Compound & Space group & System & Functional & Remark & Result \\
\hline
near-interface Ge dangling bond with three Ge–Si back bonds in the SiO$_{2}$/unstrained Si$_{0.75}$Ge$_{0.25}$(001) system & - & located in Si$_{0.75}$Ge$_{0.25}$, interface 2 at a distance of 0.6 Å & HSE06 & one site in one model & total spin magnetic moment (q = 0) 1 μ_B; nearest-neighbor distance of the Ge atom, to Si, charge state 0 2.402 Å; IAO partial charge on Ge (charge state 0) -0.12 e; largest local magnetic moment by Hirshfeld analysis, on Ge, charge state 0 0.59 μ_B \\
substrate-free GeO$_{2}$ film (tetragonal rutile, P42/mnm) with (001) orientation and 9 layers of cations & - & clean slab & r2SCAN on r2SCAN+rVV10 geometries & not checked against measurements & surface energy per unit area (mean of both faces) 2.32 J/m2; total energy minus that of the bulk rutile (P42/mnm) phase 624.7 meV per cation; absolute vacuum-level difference between the two surfaces 0.00 eV \\
amorphous Al$_{2}$O$_{3}$ with 7.2×10¹⁴ OH/cm² & - & reaction [C2H3O2]* + Mo(PhEt)2 → [C2H3O2]Mo(PhEt)* + PhEt (Mo(PhEt)2 = bis(ethylbenzene)molybdenum) at a full inhibitor layer of acetic acid (bound by AcOH + OH* → C2H3O2* + H2O; 5.4 per nm²), less one molecule per cell,, supercell area of 1.11 nm² & HSE06-D3(BJ)//r2SCAN+rVV10 & not checked against measurements; one patch of a glass that a learned potential made; the reference layer relaxed to a lower form; the slab has a lower form & net reaction energy with reactants and products at infinite separation 1.28 eV \\
single gas-phase pair of neutral He and Fe atoms & - & lowest-energy spin-unrestricted solution found & scalar-relativistic r2SCAN & spin-contaminated, so the true ground state's may differ & excess of α over β electrons at an interatomic distance of 0.7 Å 0.00; excess of α over β electrons at an interatomic distance of 1.1 Å 2; excess of α over β electrons at an interatomic distance of 1.2 Å 2 \\
S on the Si site at the coincidence interface between tetragonal MoSi$_{2}$(110) and Ta-terminated TaN(0001) in the WC structure & - & 1 solute per 0.71 nm², 4:9 surface unit cell match, twist angle 0.1°, TaN strain 2.8% and 2.5% & r²SCAN & this method missed its lab check; an idealized interface, with no sites tried inside the TaN; the host has moments that may be an artifact; the conductor would break within itself first & free-surface minus interface segregation energy per solute atom (Rice-Wang, negative = embrittling), with the solute on the TaN fracture surface -3.75 eV; shift in the work of separation per unit interface area due to segregation, for cleavage leaving the solute on TaN -0.85 J/m2 \\
B in place of one Cu atom 1.0 Å below the Al-terminated θ-CuAl2(001) surface & - & - & BEEF-vdW on rescaled rev-vdW-DF2 geometries & the same calculation in rev-vdW-DF2 missed its lab check on pure metals & ΔE for host + BH$_{3}$(g) → host with B in place of one Cu + 3/2 H$_{2}$(g) + Cu(s) 0.12 eV; energy of the impurity at this site relative to the same kind of site 3.5 Å deep (negative means more stable here) -0.44 eV \\
a-In–Ga–Zn–O with cation ratio In:Ga:Zn = 1:1:4 & - & O atom (bonded to 2 In, 1 Ga and 1 Zn at 1.89 to 2.37 Å), quenched, defect-free, sample ID 3 & r²SCAN & such values missed their lab check; a learned potential made the glass & NQCC C_Q for ¹⁷O -1.60 MHz; asymmetry η$_{Q}$ of the quadrupole coupling tensor 0.38 \\
monoclinic gallium oxide & - & Cu-on-Ga substitution (Cu$_{\mathrm{Ga}}$), charge 0, spin 1, on the Ga site with 6 O at a mean 2.00 Å, about Cs symmetry, nucleus: Ga with 6 O at 1.94 to 2.08 Å, 3.04 Å from the atom with the most spin, mean of 2 alike & PBEsol on HSE06 geometries & - & ⁶⁹Ga quadrupole coupling constant 10.5 MHz; net spin within the atom's Voronoi cell 0.001 electrons \\
HNMe2 adsorbed on a free monolayer of MoS2, with one top S in 16 missing & - & coverage 0.72 per nm², intact & r2SCAN+rVV10 & - & min. nonbonded d(N···S), N in adsorbate, S in surface 3.11 Å \\
α-quartz SiO2 & P3221 & Al on Si's site next to interstitial F, charge -1, spin 1/2, about C1 symmetry, nucleus: O with 1 Si at 1.70 Å and 1 Al at 1.83 Å, with the most spin & r2SCAN on HSE06 geometries & in a test radical the isotropic part was over 25% off the all-electron value & a$_{iso}$(¹⁷O) -85.9 MHz; ¹⁷O axial hyperfine parameter b with A∥ = a + 2b -113 MHz \\
isolated MgO(110) slab of 9 cation planes built from the B1 (Fm-3m) phase & - & clean slab & r2SCAN on r2SCAN+rVV10 geometries & not checked against measurements & surface energy per unit area (mean of both faces) 2.52 J/m2; energy relative to the bulk rock salt (Fm-3m) phase 433.3 meV per cation; absolute vacuum-level difference between the two surfaces 0.00 eV \\
the aqueous equilibrium [La(H2O)9]³⁺ + HO2⁻ ⇌ [La(HO2)(H2O)7]²⁺ + 2 H2O & - & ligand, in any protonation state: peroxide & LC-ωPBE-D3(BJ)/SMD//B3LYP-D4 with no outer waters & the same calculation in ωB97M-V/SMD missed its lab check; the method's mean absolute error on like measurements is 8.8 log units & log10 of the complex formation constant at 25 °C 10.7 \\